{"formula": "alpha-Al2O3", "sg": "R-3c, #167", "case": "Fe incorporated on the Al sublattice (FeAl), total magnetic moment 3 μB for q = +2 and 2 μB for q = +1", "xc": "r2SCAN", "ΔQ (+2/+1) [amu^½ Å]": 0.82, "largest atom displacement on changing charge state, +2/+1 [Å]": 0.07}
{"formula": "β-Si3N4", "sg": "P63/m", "case": "Pb on Si's site, net spin 0 μB at charge 0 and 1 μB at charge -1", "xc": "r2SCAN", "remark": "one charge is never the lowest (negative U)", "ΔQ (0/-1) [amu^½ Å]": 1.73, "largest atom displacement on changing charge state, 0/-1 [Å]": 0.17}
{"formula": "Si", "case": "defect pair of interstitial F and substitutional Au (F(i)–Au(Si)), total magnetic moment 2 μB for q = 0 and 1 μB for q = -1", "xc": "r2SCAN", "remark": "it has rearranged away from the named sites; the spin is unsure", "ΔQ (0/-1) [amu^½ Å]": 7.43, "largest atom displacement on changing charge state, 0/-1 [Å]": 0.84}
{"formula": "m-HfO2", "case": "interstitial Hf (Hf(i)), total magnetic moment 1 μB for q = +3 and 0 μB for q = +2", "xc": "HSE06", "ΔQ (+3/+2) [amu^½ Å]": 2.95, "largest atom displacement on changing charge state, +3/+2 [Å]": 0.15}
{"formula": "alpha-quartz SiO2", "case": "defect pair of interstitial H and Ga incorporated on the Si sublattice (H(i)–Ga(Si)), total magnetic moment 0 μB for q = 0 and 1 μB for q = -1", "xc": "HISS", "remark": "it has rearranged away from the named sites; one charge is never the lowest (negative U)", "ΔQ (0/-1) [amu^½ Å]": 8.99, "largest atom displacement on changing charge state, 0/-1 [Å]": 0.88}
{"formula": "GaN", "case": "interstitial Mo (Mo(i)), total magnetic moment 2 μB for q = +2 and 1 μB for q = +1", "xc": "DD-r2SCAN", "ΔQ (+2/+1) [amu^½ Å]": 5.55, "largest atom displacement on changing charge state, +2/+1 [Å]": 0.50}
{"formula": "β-Ga2O3", "sg": "C2/m", "case": "As on O's site, on the O site with 4 Ga neighbours at a mean 2.01 Å, net spin 0 μB at charge +3 and 1 μB at charge +2, in a metastable form at charge +2", "xc": "DD-r2SCAN", "remark": "it has rearranged away from the named sites; one charge is never the lowest (negative U)", "ΔQ (+3/+2) [amu^½ Å]": 3.82, "largest atom displacement on changing charge state, +3/+2 [Å]": 0.34}
{"formula": "an O vacancy near the interface of amorphous HfO2 on amorphous InGaZnO4", "case": "0.7 Å into the amorphous InGaZnO4 from interface 1, at a site bonded to 1 Hf + 1 In + 1 Zn", "xc": "HSE06", "remark": "one site in one model; the glass itself may hold the carrier; a nearby site is lower; a lower state of another sort isn't counted; a lower structure may be missing; this method missed its lab check; includes rebonding", "ΔQ (+2/0) [amu^½ Å]": 27.3}
{"formula": "Ge", "case": "substitutional Hg (HgGe), total magnetic moment 2 μB for q = 0 and 1 μB for q = -1", "xc": "HISS", "remark": "the spin is unsure", "ΔQ (0/-1) [amu^½ Å]": 2.12, "largest atom displacement on changing charge state, 0/-1 [Å]": 0.08}
{"formula": "4H-SiC", "sg": "P63mc", "case": "Be on C's site, on the quasi-cubic site of C, net spin 2 μB at charge 0 and 1 μB at charge -1", "xc": "HSE06", "remark": "the same atoms are lower as another defect; the spin is unsure", "ΔQ (0/-1) [amu^½ Å]": 1.00, "largest atom displacement on changing charge state, 0/-1 [Å]": 0.09}
{"formula": "InGaZnO4", "sg": "P2/m", "case": "Mn on Ga's site, with its cations ordered, net spin 2 μB at charge +2 and 3 μB at charge +1", "xc": "DD-r2SCAN", "ΔQ (+2/+1) [amu^½ Å]": 2.45, "largest atom displacement on changing charge state, +2/+1 [Å]": 0.17}
{"formula": "InP", "case": "P-site vacancy (VP), total magnetic moment 1 μB for q = +2 and 0 μB for q = +1", "xc": "DD-r2SCAN", "remark": "one charge is never the lowest (negative U)", "ΔQ (+2/+1) [amu^½ Å]": 10.92, "largest atom displacement on changing charge state, +2/+1 [Å]": 0.67}
{"formula": "zincblende Si0.5Ge0.5", "case": "W incorporated on the Si sublattice (WSi), alloy with ordered site occupancy, spin-only moment 2 μ_B at charge state 0, 1 μ_B at charge state -1", "xc": "HSE06", "remark": "the same atoms are lower as another defect; the spin is unsure", "ΔQ (0/-1) [amu^½ Å]": 0.84, "largest atom displacement on changing charge state, 0/-1 [Å]": 0.04}
{"formula": "AlN", "case": "Si incorporated on the N sublattice (SiN), total magnetic moment 2 μB for q = +3 and 3 μB for q = +2", "xc": "DD-r2SCAN", "remark": "one charge is never the lowest (negative U); the spin is unsure", "ΔQ (+3/+2) [amu^½ Å]": 5.69, "largest atom displacement on changing charge state, +3/+2 [Å]": 0.69}
{"formula": "bixbyite In2O3", "sg": "Ia-3", "case": "interstitial O, net spin 0 μB at charge +2 and 1 μB at charge +1, in a metastable form at charge +2", "xc": "HSE06", "ΔQ (+2/+1) [amu^½ Å]": 6.46, "largest atom displacement on changing charge state, +2/+1 [Å]": 0.97}
{"formula": "missing nitrogen atom near the interface of Al0.25Ga0.75N coherently grown on GaN(0001)", "case": "1.0 Å deep in Al0.25Ga0.75N, from interface 1 (Ga-polar (0001) GaN against Al0.25Ga0.75N), 4-fold Ga coordinated", "xc": "HSE06", "remark": "one site in one model; this method missed its lab check", "ΔQ (+3/+1) [amu^½ Å]": 7.5}